Computed values

BrNbSe (space group P21/m, No. 11) by r2SCAN+rVV10 → volumetric mass density 5.90 g/cc, E_compound − E_competing phases 29 meV per atom, cohesive energy Ec 4.73 eV atom⁻¹, total density of states (TDOS) at EF 0.36 per eV per atom
Ag7F9V2 (space group P1, No. 1) by DFT (r2SCAN) → volumetric mass density 6.29 g/cc, E_compound − E_competing phases 73 meV per atom, cohesive energy Ec 3.88 eV atom⁻¹, total density of states (TDOS) at EF 0.07 per eV per atom
Ag3Ba2LiS4 (space group P-4m2, No. 115) by r2SCAN+rVV10 → volumetric mass density 5.58 g/cc, cohesive energy Ec 4.04 eV atom⁻¹
cadmium silicon diarsenide (space group P-4m2, No. 115) by r2SCAN+rVV10 → volumetric mass density 5.08 g/cc, cohesive energy Ec 3.16 eV atom⁻¹, total density of states (TDOS) at EF 0.011 per eV per atom [experiment: CdSiAs2 (chalcopyrite, I-42d): density 5.117 g/cm³ (X-ray)]
GeNa2Se4Sr (space group I-42m, No. 121) by r2SCAN+rVV10 → volumetric mass density 4.02 g/cc, E_compound − E_competing phases 42 meV per atom, cohesive energy Ec 3.62 eV atom⁻¹
LiN2Na (space group P63/mmc, No. 194) by DFT (r2SCAN) → volumetric mass density 2.17 g/cc, E_compound − E_competing phases -20 meV per atom, cohesive energy Ec 3.33 eV atom⁻¹, total density of states (TDOS) at EF 0.26 per eV per atom
Ge6Mn6Nd (space group P6/mmm, No. 191) by DFT (r2SCAN) → volumetric mass density 7.78 g/cc, E_compound − E_competing phases 88 meV per atom, total density of states (TDOS) at EF 0.35 per eV per atom
CsKO (space group R-3m) by rev-vdW-DF2 → volumetric mass density 3.71 g/cc, E_compound − E_competing phases 9 meV per atom
3R-CuO2Rh by DFT (r2SCAN) → volumetric mass density 7.04 g/cc, E_compound − E_competing phases -49 meV per atom, cohesive energy Ec 4.56 eV atom⁻¹
F3HgK (space group Pm-3m, No. 221) by DFT (r2SCAN) → volumetric mass density 5.34 g/cc, E_compound − E_competing phases 52 meV per atom, cohesive energy Ec 2.91 eV atom⁻¹
CsF5Tl4 (space group I4, No. 79) by r2SCAN+rVV10 → volumetric mass density 7.80 g/cc, E_compound − E_competing phases 51 meV per atom, cohesive energy Ec 3.49 eV atom⁻¹
HfNi2Te2 (space group P21/m, No. 11) by DFT (r2SCAN) → volumetric mass density 8.29 g/cc, cohesive energy Ec 4.63 eV atom⁻¹, total density of states (TDOS) at EF 0.42 per eV per atom
BaCd2Sb2 (space group I4/mmm, No. 139) by r2SCAN+rVV10 → volumetric mass density 6.59 g/cc, E_compound − E_competing phases 47 meV per atom, cohesive energy Ec 2.73 eV atom⁻¹, total density of states (TDOS) at EF 0.03 per eV per atom
B2Cr2O5 (space group Cmmm, No. 65) by r2SCAN+U → volumetric mass density 1.98 g/cc
cesium hexachlororhenate(IV) (space group Fm-3m, No. 225) by r2SCAN+rVV10 → volumetric mass density 4.20 g/cc, E_compound − E_competing phases -134 meV per atom, cohesive energy Ec 3.65 eV atom⁻¹
CuGe4Ho2O12 (space group P-1, No. 2) by DFT-PBE → volumetric mass density 5.62 g/cc, E_compound − E_competing phases 8 meV per atom
BC3Y3 (space group P4/mmm, No. 123) by DFT (r2SCAN) → volumetric mass density 4.88 g/cc, E_compound − E_competing phases 10 meV per atom, cohesive energy Ec 6.49 eV atom⁻¹, total density of states (TDOS) at EF 0.156 per eV per atom
SrCo2TeO6 (space group P-31c) by r2SCAN+U → volumetric mass density 5.12 g/cc, E_compound − E_competing phases 3 meV per atom
Cl5Li4Mn (space group P4/nmm, No. 129) by r2SCAN+U+rVV10 → volumetric mass density 2.51 g/cc, E_compound − E_competing phases 116 meV per atom, total density of states (TDOS) at EF 0.02 per eV per atom
potassium manganese trichloride (space group Imma, No. 74) by r2SCAN+U+rVV10 → volumetric mass density 2.70 g/cc, E_compound − E_competing phases 14 meV per atom [experiment: KMnCl3 (tetragonal perovskite): density 2.67 g/cm³ (flotation in toluene)]
H3Ti4 (space group I-43d, No. 220) by DFT-PBEsol → volumetric mass density 4.34 g/cc, total density of states (TDOS) at EF 1.27 per eV per atom
CrF6Tc (space group R-3, No. 148) by r2SCAN+U → volumetric mass density 4.43 g/cc, E_compound − E_competing phases 40 meV per atom, total density of states (TDOS) at EF 0.06 per eV per atom
C2H3N2S2 (space group P1) by r2SCAN+D3 → volumetric mass density 1.57 g/cc
AgF4Na (space group I4/mcm, No. 140) by r2SCAN+rVV10 → volumetric mass density 4.46 g/cc, E_compound − E_competing phases -97 meV per atom, cohesive energy Ec 3.22 eV atom⁻¹ [experiment: density 4.23 g/cm³ (KBrF4 type, powder, X-ray density)]